GGA-PBEsol gives GaAlPSb in P2221 a Voigt–Reuss–Hill shear modulus of 37.23 GPa, a polycrystalline Young's modulus (Hill) of 93.95 GPa, a polycrystalline Poisson's ratio ν (Hill average) of 0.262, an empirical Vickers hardness estimate of 5.621 GPa, a polycrystalline longitudinal sound velocity of 5.201 km/s and a v_t (polycrystal) of 2.954 km/s.
PET-MAD-S 1.6 (machine-learned potential) predicts that CdZnAsI in R3m has a Voigt–Reuss–Hill shear modulus of 12.21 GPa, a polycrystalline Young's modulus (Hill) of 32.10 GPa, an elastic tensor component C11 of 63.72 GPa, an elastic tensor component C12 of 35.85 GPa, an elastic tensor component C13 of 9.16 GPa and an elastic tensor component C33 of 40.87 GPa.
PET-OMAD-S+D3(BJ) (machine-learned potential) predicts that Zn4SO3 in No. 215 has a Voigt–Reuss–Hill shear modulus of 29.88 GPa, a polycrystalline Young's modulus (Hill) of 83.12 GPa, a ΔE_mix vs. F-43m ZnO and F-43m ZnS of 66.77 meV atom⁻¹, a polycrystalline Poisson's ratio ν (Hill average) of 0.391, a polycrystalline longitudinal sound velocity of 5.552 km/s and a v_t (polycrystal) of 2.350 km/s.
PET-OMAD-S (machine-learned potential) predicts that ordered Sc0.8Al0.2N in No. 12 has a Voigt–Reuss–Hill shear modulus of 156.3 GPa, a polycrystalline Young's modulus (Hill) of 375.3 GPa, a polycrystalline Poisson's ratio ν (Hill average) of 0.200, a polycrystalline longitudinal sound velocity of 9.809 km/s, a v_t (polycrystal) of 6.005 km/s and a Debye temperature (elastic) of 898.5 K.
PET-OMat-S (machine-learned potential) predicts that Hf2TaSi9C12 in P31m has a Voigt–Reuss–Hill shear modulus of 90.41 GPa, a polycrystalline Young's modulus (Hill) of 233.2 GPa, a highest Γ-point phonon frequency of the simulation cell of 847.3 cm^-1 and a ΔE_mix vs. P3m1 TaSi3C4 and P3m1 HfSi3C4 of -9.862 meV atom⁻¹.
PET-OMat-S (machine-learned potential) gives TaTiGe2 in No. 38 (remark: doubtful) a Voigt–Reuss–Hill shear modulus of 38.40 GPa, a polycrystalline Young's modulus (Hill) of 105.5 GPa, a polycrystalline Poisson's ratio ν (Hill average) of 0.373, a polycrystalline longitudinal sound velocity of 4.526 km/s, a v_t (polycrystal) of 2.035 km/s and a Debye temperature (elastic) of 267.1 K.
GGA-PBE gives MgNiF4 in Cmmm a Voigt–Reuss–Hill shear modulus of 43.78 GPa, a polycrystalline Young's modulus (Hill) of 114.3 GPa and a largest single-site spin moment (m_max) of 1.679 μ_B.
MACE-MPA-0 (machine-learned potential) predicts that Co3Ag in Pm-3m has a Voigt–Reuss–Hill shear modulus of 73.41 GPa, a polycrystalline Young's modulus (Hill) of 192.2 GPa, a highest Γ-point phonon frequency of the simulation cell of 222.2 cm^-1, an alloy formation energy referenced to the Fm-3m phases of silver and cobalt of 367.7 meV atom⁻¹, a polycrystalline Poisson's ratio ν (Hill average) of 0.309 and a polycrystalline longitudinal sound velocity of 5.325 km/s.
MACE-MPA-0 (machine-learned potential) predicts that BiIn7 in No. 187 has a Voigt–Reuss–Hill shear modulus of 2.02 GPa, a polycrystalline Young's modulus (Hill) of 5.92 GPa, an elastic tensor component C11 of 32.65 GPa, an elastic tensor component C12 of 30.73 GPa, an elastic tensor component C13 of 26.23 GPa and an elastic tensor component C33 of 46.00 GPa.
PET-OMAD-S (machine-learned potential) gives NbTa2Ge6 in No. 21 a Voigt–Reuss–Hill shear modulus of 105.4 GPa and a polycrystalline Young's modulus (Hill) of 257.6 GPa.
PET-OMat-S (machine-learned potential) predicts that NbTa2Ge3Si3 in No. 5 has a Voigt–Reuss–Hill shear modulus of 109.8 GPa and a polycrystalline Young's modulus (Hill) of 269.8 GPa.
PET-OMat-S (machine-learned potential) predicts that PtNiCoSi6 in No. 44 has a Voigt–Reuss–Hill shear modulus of 42.46 GPa, a polycrystalline Young's modulus (Hill) of 117.2 GPa, a highest Γ-point phonon frequency of the simulation cell of 403.6 cm^-1, a ΔE_mix vs. Immm CoNi2Si6 and Immm CoPt2Si6 of 4.364 meV atom⁻¹, a polycrystalline Poisson's ratio ν (Hill average) of 0.380 and a polycrystalline longitudinal sound velocity of 5.896 km/s.
MACE-MPA-0+D3(BJ) (machine-learned potential) predicts that ordered Ge0.5Si0.5P in No. 8 has a Voigt–Reuss–Hill shear modulus of 26.96 GPa and a polycrystalline Young's modulus (Hill) of 67.06 GPa.
r²SCAN+D3(BJ)-ATM predicts that Hg4TeSe3 in P-43m (remark: doubtful) has a Voigt–Reuss–Hill shear modulus of 11.52 GPa, a polycrystalline Young's modulus (Hill) of 32.06 GPa, a polycrystalline Poisson's ratio ν (Hill average) of 0.392, a polycrystalline longitudinal sound velocity of 2.859 km/s, a v_t (polycrystal) of 1.206 km/s and a Debye temperature (elastic) of 129.8 K.
GFN1-xTB (tight binding) gives GeCSi14 in No. 6 a Voigt–Reuss–Hill shear modulus of 27.74 GPa, a polycrystalline Young's modulus (Hill) of 75.32 GPa, a highest Γ-point phonon frequency of the simulation cell of 535.3 cm^-1, a ΔE_mix vs. Pm CSi7 and Pm GeSi7 of 3.692 meV atom⁻¹, a polycrystalline Poisson's ratio ν (Hill average) of 0.358 and an empirical Vickers hardness estimate of 4.188 GPa.
PET-OMat-S+D3(BJ) (machine-learned potential) gives BiSbSeTe2 in No. 10 a Voigt–Reuss–Hill shear modulus of 16.38 GPa, a polycrystalline Young's modulus (Hill) of 42.30 GPa and a polycrystalline Poisson's ratio ν (Hill average) of 0.291.
PBE+D3(BJ) gives Si3GeC2O4 in C2 a Voigt–Reuss–Hill shear modulus of 57.58 GPa, a polycrystalline Young's modulus (Hill) of 136.8 GPa, a highest Γ-point phonon frequency of the simulation cell of 922.6 cm^-1, a ΔE_mix vs. I-4m2 Ge2CO2 and I-4m2 Si2CO2 of -0.263 meV atom⁻¹ and a polycrystalline Poisson's ratio ν (Hill average) of 0.188.
MACE-MPA-0+D3(BJ) (machine-learned potential) gives SnZn2GeN4 in No. 7 a Voigt–Reuss–Hill shear modulus of 72.77 GPa and a polycrystalline Young's modulus (Hill) of 189.2 GPa.
MACE-MPA-0 (machine-learned potential) gives NbZr2TiO8 in No. 47 a Voigt–Reuss–Hill shear modulus of 83.72 GPa, a polycrystalline Young's modulus (Hill) of 221.2 GPa, a highest Γ-point phonon frequency of the simulation cell of 742.4 cm^-1, a polycrystalline Poisson's ratio ν (Hill average) of 0.321, a polycrystalline longitudinal sound velocity of 7.952 km/s and a v_t (polycrystal) of 4.084 km/s.
PET-MAD-S 1.6 (machine-learned potential) predicts that MoWCrO9 in No. 10 has a Voigt–Reuss–Hill shear modulus of 108.5 GPa, a polycrystalline Young's modulus (Hill) of 268.2 GPa and a highest Γ-point phonon frequency of the simulation cell of 884.5 cm^-1.
MACE-MPA-0 (machine-learned potential) predicts that Zn6Eu3As5P in No. 157 has a Voigt–Reuss–Hill shear modulus of 31.38 GPa, a polycrystalline Young's modulus (Hill) of 80.32 GPa, a highest Γ-point phonon frequency of the simulation cell of 260.0 cm^-1, a ΔE_mix vs. P-3m1 EuZn2P2 and P-3m1 EuZn2As2 of 1.488 meV atom⁻¹, a polycrystalline Poisson's ratio ν (Hill average) of 0.280 and a polycrystalline longitudinal sound velocity of 4.006 km/s.
MACE-MPA-0 (machine-learned potential) gives TaAlPb2O6 in No. 225 a Voigt–Reuss–Hill shear modulus of 80.39 GPa, a polycrystalline Young's modulus (Hill) of 207.7 GPa, an elastic tensor component C11 of 243.4 GPa, an elastic tensor component C12 of 127.7 GPa, an elastic tensor component C44 of 100.2 GPa and a highest Γ-point phonon frequency of the simulation cell of 765.5 cm^-1.
r²SCAN predicts that ordered Sn0.25Si0.25Ge0.5 in No. 115 has a Voigt–Reuss–Hill shear modulus of 47.01 GPa, a polycrystalline Young's modulus (Hill) of 114.4 GPa and a ΔE_mix vs. F-43m SiGe and F-43m SnGe of 49.48 meV atom⁻¹.
SevenNet-0+D3(BJ) (machine-learned potential) gives NaH4PO5 in No. 11 a Voigt–Reuss–Hill shear modulus of 17.26 GPa, a polycrystalline Young's modulus (Hill) of 45.03 GPa, a highest Γ-point phonon frequency of the simulation cell of 3354 cm^-1, a polycrystalline Poisson's ratio ν (Hill average) of 0.305, a polycrystalline longitudinal sound velocity of 5.306 km/s and a v_t (polycrystal) of 2.813 km/s.